First-principles data

The (101̄1) facet of Co₄Rh (R3̄m) (4.4-Å-thick slab) was studied in optB88-vdW, where its density of states within about 0.2 eV of the Fermi energy equals 1.390 states/eV per atom, its spin polarization P close to the Fermi level equals -51.69 % and its largest atomic spin magnetic moment equals 1.919 μB.

Within GGA-PBEsol, S substituting for F in SrPdF6 (R-3m) (1 in 24) is found to have a calculated largest gap near EF of 0.797 eV and a calculated HOMO-LUMO gap of 0.797 eV.

Ga₄SSb₂Sn (Fmm2) was studied in HSE, where its cell volume per atom equals 27.2 Å³/atom.

Within r²SCAN, a thallium substitutional on aluminum in Al₂GaY (P4/mmm) (on 1 of 16 sublattice sites) is found to have a density of states within about 0.4 eV of the Fermi energy of 0.330 states/eV per atom.

Within r²SCAN, CrP (P6̄m2) is found to have a unit-cell parameter a of 3.067 Å and a c of 2.978 Å.

Within AM05, Au₄HfHg (C2/m) is found to have a formation energy of -0.36 eV/atom.

Within r²SCAN-L, a chlorine substitutional on selenium (site 3 of 4) in Mo₃Se₈Ta (Pmm2) (on 1 of 16 sublattice sites) is found to have a density of states within about 0.4 eV of the Fermi energy of 0.408 states/eV per atom.

Within r²SCAN, the (112̄0) facet of CsF₆Re (R3̄) (4.0-Å-thick slab) is found to have a surface energy per unit area of 0.07 J/m^2.